Simulation summary

formula & space group & case & theory & remark & result & measured \\
\hline
AsS$_3$Sb$_3$Te$_3$ & Pm & - & rMS-RPBEl & doubtful: the gap is so narrow that the bands may be crossed or inverted & theoretical band gap 0.14 eV & - \\
gamma-CMo & P$\bar{6}$m2 & +1.5% (0001) biaxial strain, out-of-plane dimension fixed & HSE & - & theoretical band gap 0.00 eV & unstrained CMo (phase not stated): band gap 0 eV (a metal, no gap) \\
GeHfIrLi & F$\bar{4}$3m & - & r²SCAN & - & hole mass (harmonic mean over directions) 0.620 m_e; shear modulus (Hill average) 76.04 GPa; Young's modulus (Hill average) 198.0 GPa; elastic constant C11 225.9 GPa; elastic constant C12 137.0 GPa & - \\
BaCuZn$_2$ & R3m & - & HSE & doubtful: it includes the strain energy of another functional's geometry & energy of formation -0.16 eV/atom & - \\
h-ZrRuP & P-62m & -0.5% biaxial strain in the (11-20) plane & LAK & doubtful: the average over energy may be far from the value at the Fermi level itself, and can even change the other way & density of states within about 0.2 eV of the Fermi level 0.591 states/eV per atom & - \\
ClCs$_2$F$_5$NaV & I4mm & ↑↓↑↓ spin stacking of (001) planes & GGA-PBEsol & - & volume 18.8 Å³/atom & - \\
Al$_3$Cu$_2$Pd & P4/mmm & - & HSE12 & - & density of states within about 0.2 eV of the Fermi level 0.155 states/eV per atom & - \\
Mn$_5$Ni & P6$_3$/mmc & - & MACE-MPA-0 (machine-learned potential) & - & bulk modulus 143 GPa & - \\
Mn$_3$N$_2$Sc$_8$Sn & Amm2 & at the lattice parameters of Sc$_8$SnGe$_3$N$_2$ & r²SCAN & - & mean distance to the nearest neighbour 2.374 Å; mean distance from the Mn site to its 9 nearest neighbours 2.995 Å & - \\
Hg$_2$Se$_5$Sn$_4$Te & P3m1 & - & GGA-PBEsol & - & volume 25.7 Å³/atom & - \\
ReTi₂S₂Se₄ & P3m1 & - & GGA-PBEsol & - & density of states within about 0.2 eV of the Fermi level 0.382 states/eV per atom & - \\
Al$_3$GaInSb$_5$ & Cm & - & GAM & doubtful: the gap is so narrow that the bands may be inverted & mean electron mass 0.02 m_e & - \\
MgB2GeO6 & R-3 & +4.5% shear strain between [1-100] and [0001] & LDA & - & mean electron mass 1.25 m_e & - \\
B$_2$Ga$_2$N$_5$Y & R3m & - & PET-MAD-S 1.6 (machine-learned potential) & - & lowest optical phonon at the zone centre (negative if imaginary) -86.06 cm⁻¹ & - \\
Mg2SiSe4 & Fd-3m & - & r²SCAN & - & lowest optical phonon at the zone centre (negative if imaginary) 74.53 cm⁻¹ & - \\
Ni$_6$SiTa & P4/mmm & at the lattice parameters of TaNi$_6$Ga & GGA-PBEsol & - & density of states within about 0.2 eV of the Fermi level 0.537 states/eV per atom & - \\